First-principles data

r²SCAN run on AlAs, Co atom occupying an Al lattice site (Co_Al), charge state -1, 3 unpaired electrons finished: diagonal element of the isotropic on-site force-constant matrix of Co = 8.9 eV/Å²
HSE06 run on beta-SiC, Co atom occupying a Si lattice site (Co_Si), defect charge of +1 (remark: from a small supercell, whose images affect the defect strongly) finished: diagonal element of the isotropic on-site force-constant matrix of Co = 22.7 eV/Å²